Within HSE06, BaSr2NiS3O (C2/c) is found to have a total magnetic moment per atom of 0.2 Bohr magnetons per atom.
Within SCAN, Ni7Al (I4/mmm) ((100) biaxial strain, ε = +1.5%) is found to have a total magnetic moment per atom of 0.5 Bohr magnetons per atom.
Within B3PW91, CuCrO2 (Cmcm) (+3% uniaxial strain along [100], other dimensions held) is found to have a total magnetic moment per atom of 0.0 Bohr magnetons per atom.
Within optB88-vdW+U, MgVI4 (R-3m) is found to have a total magnetic moment per atom of 0.5 Bohr magnetons per atom.